DFT results

Formula & Space group & Case & Functional & Density of states within about 0.4 eV of the Fermi energy [states/eV per atom] \\
\hline
Ti$_{2}$Ta$_{2}$Ru$_{2}$Co$_{3}$Ni$_{3}$ & R3m & 1/1 SL & DFT-PBEsol & 1.322 \\